DFT results

At the optB86b-vdW on r2SCAN geometries level, Ni substituting for Ru (NiRu) in tetragonal Ru2Al3 (I4/mmm, tetragonal) (remark: not checked against measurements) shows a defect formation energy of dissolved Ni, chemical potentials fixed by bulk Ni and bulk Ru of 0.29 eV. According to harmonic transition-state theory on r2SCAN+rVV10//rev-vdW-DF2, the fragmentation of surface-bound SiH3CH3 into CH3 and SiH3 adsorbates on Si-terminated TaSi2(10-12) after preadsorption of 6.5 × 10¹⁴ I atoms/cm² (supercell area of 1.53 nm²) (remark: the same calculation in rev-vdW-DF2 missed its lab check on clean surfaces' barriers; the surface itself rearranges; the layer rearranges into a higher form than its reference, and a lower one may exist; an adsorbed state may be short-lived; the barrier may be far too high, as the path may not begin at the reactant's lowest pose; the search may have missed a lower arrangement of the layer; only an estimate, as no saddle converged) has a base-10 logarithm of the per-site reverse rate constant in s⁻¹ at 300 °C and unit coverages of 8.2. According to LAK + defect scattering theory, interstitial N next to a vacancy of Al in Al2La (Fd-3m) (remark: not checked against measurements) has a dilute-limit defect resistivity per at.% of 50.0 μΩ cm per at.%. At the r2SCAN ΔSCF level, an O atom (neighbours Ga at 1.89 Å (which has 4 O), In at 2.08 Å (6 O), In at 2.12 Å (6 O); 3.74 Å from the defect) at interstitial H (charge -1; as H on metal; nearest metals Ga at 1.9 Å, Ga at 2.0 Å, In at 2.0 Å, Zn at 2.6 Å and In at 3.3 Å) in amorphous InGaZnO_x (In/Ga/Zn molar ratio 2/3/1) (remark: not checked against measurements; a learned potential made the glass; usually not the lowest form at this charge; without the cell's charged background, about 0.2 eV higher per unit of positive charge) shows an O 1s BE shift vs. mean O BE of the defect-free film of -0.05 eV. At the HSE06 on r2SCAN geometries level, Ir_i in amorphous SnO2 (-1 charge state, average over supercells) (remark: not checked against measurements; a learned potential made the glass; charge or spin leaves the guest in some cells; an electronic state is unsure; a saddle is unconfirmed; a lower path may be missing) shows an Em for migration 10 Å away from the lowest-energy site of 3.90 eV. At the DFT (r2SCAN) level, Co_i in amorphous Ge2As3Se5 (charge 0 e, most stable site in each amorphous cell, cell-averaged) (remark: this method missed its lab check; a learned potential made the glass; the guest binds to a flaw of the glass in some cells) shows a distance between Co and the closest atom of 2.30 Å. At the rev-vdW-DF2//r2SCAN+rVV10 level, the reaction Zn* + F* + Hhfac(g) → Zn(hfac)* + HF(g) at a top Zn atom (originally bonded to 5 F) on ZnF2(101) slab (1.32 nm² supercell) (remark: not checked against measurements) shows a reaction energy for uptake of the ligand of -0.42 eV. At the ωB97M-V/SMD//B3LYP-D4 level, the first transition state in the aqueous cleavage of the Si-C bond of SiF3-CH2SiH3 (a cluster model of SiC or SiCO) by water (helped by NH3) (3 further explicit waters, etchant at 1 mol/L, associative path; at this point: Si-O forms and H transfer) shows a Wiberg bond index of the Si–C bond to the leaving group of 0.83, a charge of the central Si in Knizia's intrinsic atomic orbital scheme of 2.02 e and an IAO charge q(C) of the leaving atom of -1.16 e.